Simulation summary

Formula, Symmetry, Functional, Result
Al6Ga2Pt, Immm, r²SCAN, bare conduction-electron plasma energy Ep 4.79 eV; lowest unscreened intraband plasma energy over electric-field directions 4.15 eV; lowest plasmon excitation energy 15.58 eV; solar energy absorption of an opaque layer 42 %; VLT (10 nm film) 12 %; hyperbolic bandwidth 0.00 eV
In2Mg2Ca, I4/mmm, r²SCAN, bare conduction-electron plasma energy Ep 5.18 eV; lowest unscreened intraband plasma energy over electric-field directions 3.85 eV; lowest plasmon excitation energy 11.25 eV; plasmonic FOM (−Re ε/Im ε) at 633 nm 0.79; solar energy absorption of an opaque layer 38 %; VLT (10 nm film) 30 %
LaAgAl3, I4mm, r²SCAN, bare conduction-electron plasma energy Ep 4.04 eV; lowest unscreened intraband plasma energy over electric-field directions 3.60 eV; lowest plasmon excitation energy 12.99 eV; plasmonic FOM (−Re ε/Im ε) at 633 nm 0.14; solar energy absorption of an opaque layer 40 %; VLT (10 nm film) 20 %
SrPdH3, Pm-3m, r²SCAN, bare conduction-electron plasma energy Ep 5.60 eV; lowest plasmon excitation energy 2.23 eV; transparency bandwidth above the plasmon resonance 0.08 eV; plasmonic FOM (−Re ε/Im ε) at 633 nm 5.4; solar energy absorption of an opaque layer 33 %; VLT (10 nm film) 88 %
Ru2YAs2, I4/mmm, r²SCAN, bare conduction-electron plasma energy Ep 4.07 eV; lowest unscreened intraband plasma energy over electric-field directions 3.27 eV; lowest plasmon excitation energy 19.17 eV; solar energy absorption of an opaque layer 49 %; VLT (10 nm film) 28 %; hyperbolic bandwidth 0.00 eV
In2Au3Ag4, P-1, r²SCAN, bare conduction-electron plasma energy Ep 7.06 eV; lowest unscreened intraband plasma energy over electric-field directions 6.45 eV; plasmonic FOM (−Re ε/Im ε) at 633 nm 1.3; solar energy absorption of an opaque layer 19 %; VLT (10 nm film) 28 %; hyperbolic bandwidth 0.00 eV
Ga2Mg2La, I4/mmm, r²SCAN, bare conduction-electron plasma energy Ep 3.83 eV; lowest unscreened intraband plasma energy over electric-field directions 3.46 eV; lowest plasmon excitation energy 12.65 eV; plasmonic FOM (−Re ε/Im ε) at 633 nm 0.17; solar energy absorption of an opaque layer 40 %; VLT (10 nm film) 24 %
AlCa, Pbcm, r²SCAN, bare conduction-electron plasma energy Ep 2.54 eV; lowest unscreened intraband plasma energy over electric-field directions 2.02 eV; lowest plasmon excitation energy 11.78 eV; plasmonic FOM (−Re ε/Im ε) at 633 nm 0.34; solar energy absorption of an opaque layer 40 %; VLT (10 nm film) 29 %
ScIrAl, Pnma, r²SCAN, bare conduction-electron plasma energy Ep 3.63 eV; lowest unscreened intraband plasma energy over electric-field directions 2.28 eV; lowest plasmon excitation energy 16.78 eV; plasmonic FOM (−Re ε/Im ε) at 633 nm 0.01; solar energy absorption of an opaque layer 42 %; VLT (10 nm film) 25 %
Cr2AlSe4, Fd-3m, r²SCAN, "bare conduction-electron plasma energy Ep 2.21 eV; lowest plasmon excitation energy 1.16 eV; transparency bandwidth above the plasmon resonance 0.26 eV; solar energy absorption of an opaque layer 70 %; VLT (10 nm film) 57 %; mean ε2 over 800–2500 nm (interband only, no Drude term) 5.6"
In3Pt2, P-3m1, r²SCAN, bare conduction-electron plasma energy Ep 5.40 eV; lowest unscreened intraband plasma energy over electric-field directions 4.24 eV; lowest plasmon excitation energy 12.25 eV; solar energy absorption of an opaque layer 43 %; VLT (10 nm film) 20 %; hyperbolic bandwidth 0.00 eV
Zn4Pt3MgSr2, P-4m2, r²SCAN, bare conduction-electron plasma energy Ep 4.17 eV; lowest unscreened intraband plasma energy over electric-field directions 3.79 eV; lowest plasmon excitation energy 11.59 eV; plasmonic FOM (−Re ε/Im ε) at 633 nm 0.59; solar energy absorption of an opaque layer 34 %; VLT (10 nm film) 33 %